Ga2SbAs (space group P3m1), P3m1 order with 50% unlike pairs / DFT-PBEsol / lattice constant a: 4.154 Å / lattice constant c: 13.70 Å / density: 5.453 g/cm³ / mean distance to the nearest neighbour: 2.507 Å
ordered SrZr₀.₂₅Ti₀.₇₅O₃ (space group No. 47), under 6 GPa pressure / DFT-PBEsol / lattice constant a: 3.934 Å / lattice constant b: 5.526 Å / lattice constant c: 11.06 Å / density: 5.368 g/cm³ / mean distance to the nearest neighbour: 2.083 Å / shortest distance from Ti to its first shell of neighbours: 1.907 Å
Sn₈AuSb (space group No. 21) / DFT-PBE / lattice constant a: 6.668 Å / lattice constant b: 12.51 Å / lattice constant c: 6.793 Å / density: 7.435 g/cm³ / mean distance to the nearest neighbour: 2.950 Å / shortest distance from Au to its first shell of neighbours: 2.920 Å
VInC₂ (space group No. 160), biaxial ε_∥ = +3%, (112̄0) plane / DFT-PBEsol / lattice constant a: 3.460 Å / lattice constant c: 16.78 Å / density: 5.593 g/cm³ / mean distance to the nearest neighbour: 1.958 Å / shortest distance from V to its first shell of neighbours: 1.807 Å / longest distance from V to its first shell of neighbours: 2.064 Å
ordered In₀.₂₅Al₀.₇₅P (space group No. 156), biaxial ε_∥ = +3%, (112̄0) plane / DFT-PBE / lattice constant a: 4.036 Å / lattice constant c: 13.43 Å / density: 2.869 g/cm³ / mean distance to the nearest neighbour: 2.442 Å / shortest distance from P to its first shell of neighbours: 2.428 Å / longest distance from P to its first shell of neighbours: 2.635 Å
ordered Hg₀.₅Zn₀.₅S₀.₅Te₀.₅ (space group No. 156), under 1.5 GPa pressure / DFT-PBEsol / lattice constant a: 4.114 Å / lattice constant c: 7.025 Å / density: 6.865 g/cm³ / mean distance to the nearest neighbour: 2.494 Å / shortest distance from Te to its first shell of neighbours: 2.609 Å / longest distance from Te to its first shell of neighbours: 2.739 Å
Al2B4N5P (space group P3m1), at 6 GPa / r2SCAN+D3(BJ) / lattice constant a: 2.818 Å / lattice constant c: 18.18 Å / density: 2.633 g/cm³ / mean distance to the nearest neighbour: 1.649 Å / shortest distance from Al to its first shell of neighbours: 1.646 Å / longest distance from Al to its first shell of neighbours: 1.666 Å
VTiHf₂O₈ (space group No. 8), biaxial ε_∥ = +2.4%, (001) plane / DFT-PBEsol / lattice constant a: 13.07 Å / lattice constant b: 3.946 Å / lattice constant c: 6.592 Å / density: 5.979 g/cm³ / mean distance to the nearest neighbour: 1.893 Å / shortest distance from V to its first shell of neighbours: 1.665 Å
Cu₂Li₇N₃ (space group No. 166) / DFT-PBE / lattice constant a: 6.379 Å / lattice constant c: 11.17 Å / density: 2.755 g/cm³ / mean distance to the nearest neighbour: 1.989 Å
NiPtSi₂ (space group No. 31), biaxial ε_∥ = -2.4%, (001) plane / DFT (LDA) / lattice constant a: 3.402 Å / lattice constant b: 5.190 Å / lattice constant c: 5.880 Å / density: 9.912 g/cm³ / mean distance to the nearest neighbour: 2.322 Å / shortest distance from Si to its first shell of neighbours: 2.314 Å
CeOS (space group No. 216) / DFT (LDA) / lattice constant a: 5.973 Å / density: 5.866 g/cm³ / mean distance to the nearest neighbour: 2.586 Å
PdHf₂H₂ (space group No. 139), biaxial ε_∥ = +1.5%, (001) plane / DFT-PBE / lattice constant a: 3.254 Å / lattice constant c: 12.02 Å / density: 12.15 g/cm³ / mean distance to the nearest neighbour: 2.238 Å / shortest distance from Hf to its first shell of neighbours: 2.082 Å / longest distance from Hf to its first shell of neighbours: 2.082 Å
V2W3C (space group P4132) / DFT-PBE / lattice constant a: 6.873 Å
MgAl2O4 (space group R3m), -1% biaxial strain in the (0001) plane / DFT-PBE / lattice constant a: 5.690 Å / lattice constant c: 14.27 Å / density: 3.543 g/cm³ / mean distance to the nearest neighbour: 1.872 Å / shortest distance from O to its first shell of neighbours: 1.822 Å / longest distance from O to its first shell of neighbours: 2.055 Å [experimental value: unstrained MgAl2O4 (spinel, Fd-3m): density = 3.58 g/cm³ (transparent ceramic)]
α-MoSi₂ (space group No. 139), under 4 GPa pressure / DFT-PBEsol / lattice constant a: 3.169 Å / lattice constant c: 7.779 Å / density: 6.468 g/cm³ / mean distance to the nearest neighbour: 2.575 Å / shortest distance from Mo to its first shell of neighbours: 2.583 Å / longest distance from Mo to its first shell of neighbours: 2.604 Å [experimental value: MoSi2 (C11b, I4/mmm) at ambient pressure: a = 3.206, c = 7.845 Å; MoSi2 (I4/mmm) at ambient pressure: density = 6.3 g/cm³ (theoretical (full) density)]
Sm3Co6Zn2 (space group Im-3m) / DFT-PBE / lattice constant a: 8.979 Å
WGeSi (space group No. 63), biaxial ε_∥ = -1%, (010) plane / DFT-r2SCAN / lattice constant a: 4.581 Å / lattice constant b: 8.020 Å / lattice constant c: 4.578 Å / density: 11.24 g/cm³ / mean distance to the nearest neighbour: 2.621 Å / shortest distance from W to its first shell of neighbours: 2.619 Å
MoVTi₂Si₄ (space group No. 25) / DFT-PBE (remark: doubtful) / lattice constant a: 3.012 Å / lattice constant b: 8.058 Å / lattice constant c: 4.763 Å
ordered SnSe₀.₄Te₀.₆ (space group No. 166) / DFT-r2SCAN / lattice constant a: 4.408 Å / lattice constant c: 53.81 Å / density: 6.240 g/cm³ / mean distance to the nearest neighbour: 3.099 Å / shortest distance from Te to its first shell of neighbours: 3.164 Å / longest distance from Te to its first shell of neighbours: 3.172 Å
Zn6S3SeTe2 (space group P3m1) / DFT-PBE / lattice constant a: 4.064 Å / lattice constant c: 19.94 Å / density: 4.790 g/cm³ / mean distance to the nearest neighbour: 2.444 Å
Fe₆BC (space group No. 26) / DFT-PBE / lattice constant a: 6.633 Å / lattice constant b: 4.437 Å / lattice constant c: 5.214 Å
Pb₂AsTaO₆ (space group No. 38), uniaxial strain ε = -1% along [001] / DFT-PBEsol / lattice constant a: 8.165 Å / lattice constant b: 5.780 Å / lattice constant c: 6.132 Å / density: 8.793 g/cm³ / mean distance to the nearest neighbour: 1.961 Å / shortest distance from As to its first shell of neighbours: 1.795 Å
ordered Cd₀.₅Hg₀.₅S₀.₅Se₀.₅ (space group No. 160), biaxial ε_∥ = -2%, (0001) plane / DFT-PBEsol / lattice constant a: 4.152 Å / lattice constant c: 21.10 Å / density: 6.704 g/cm³ / mean distance to the nearest neighbour: 2.545 Å / shortest distance from S to its first shell of neighbours: 2.515 Å / longest distance from S to its first shell of neighbours: 2.550 Å
Ti₃SrBa₂O₉ (space group No. 99), biaxial ε_∥ = +1.2%, (001) plane / DFT-PBEsol / lattice constant a: 3.992 Å / lattice constant c: 11.87 Å / density: 5.705 g/cm³ / mean distance to the nearest neighbour: 2.100 Å / shortest distance from Ti to its first shell of neighbours: 1.834 Å / longest distance from Ti to its first shell of neighbours: 2.129 Å
Zn₂CdMg₃O₆ (space group No. 156), biaxial ε_∥ = +1%, (0001) plane / DFT-PBE / lattice constant a: 3.377 Å / lattice constant c: 15.95 Å / density: 4.345 g/cm³ / mean distance to the nearest neighbour: 2.014 Å / shortest distance from Cd to its first shell of neighbours: 2.167 Å / longest distance from Cd to its first shell of neighbours: 2.270 Å
ordered PbGe₀.₅Si₂.₅ (space group No. 35) / DFT-PBE / lattice constant a: 8.224 Å / lattice constant b: 8.268 Å / lattice constant c: 5.977 Å / density: 5.127 g/cm³ / mean distance to the nearest neighbour: 2.488 Å / shortest distance from Ge to its first shell of neighbours: 2.470 Å
ordered Hf₀.₅Ti₀.₅O₂ (space group No. 47) / DFT-PBEsol / lattice constant a: 3.087 Å / lattice constant b: 6.638 Å / lattice constant c: 6.677 Å / density: 7.048 g/cm³ / mean distance to the nearest neighbour: 1.995 Å [experimental value: Hf0.5Ti0.5O2 (Pbcn): density = 7.21 g/cm³]
Ti (space group Im-3m) / DFT-PBEsol / lattice constant a: 3.208 Å / density: 4.817 g/cm³ / mean distance to the nearest neighbour: 2.778 Å [experimental value: a = 3.32 Å (BCC, above 882 C), density = 4.31 g/cm³ (β, cubic)]
PtIrW₂ (space group No. 25), uniaxial strain ε = +3% along [010] / DFT-r2SCAN / lattice constant a: 2.744 Å / lattice constant b: 4.605 Å / lattice constant c: 4.857 Å / density: 20.42 g/cm³ / mean distance to the nearest neighbour: 2.744 Å / shortest distance from Ir to its first shell of neighbours: 2.744 Å
α-V₂O₅ (space group No. 59) / DFT-PBEsol / lattice constant a: 3.543 Å / lattice constant b: 11.59 Å / lattice constant c: 4.260 Å / density: 3.453 g/cm³ / mean distance to the nearest neighbour: 1.696 Å [experimental value: a = 11.51, c = 4.37 Å (single crystal, on the paper's own axes), density = 3.34 g/cm³]
PdFe (space group No. 166) / DFT-PBE / lattice constant a: 2.715 Å / lattice constant c: 13.06 Å / density: 9.696 g/cm³ / mean distance to the nearest neighbour: 2.682 Å / shortest distance from Pd to another atom: 2.682 Å
TaZnNdPbO₆ (space group No. 216) / DFT-PBE / lattice constant a: 8.066 Å / density: 8.780 g/cm³ / mean distance to the nearest neighbour: 2.162 Å / shortest distance from O to its first shell of neighbours: 1.980 Å / longest distance from O to its first shell of neighbours: 2.053 Å